{"compound": "monoclinic CaSn2Ge2O9", "space_group": "C2", "method": "DFT-HSE06", "enthalpy of mixing ΔH_mix from the C2 end members CaGe4O9 and CaSn4O9 [meV per atom]": 51.20}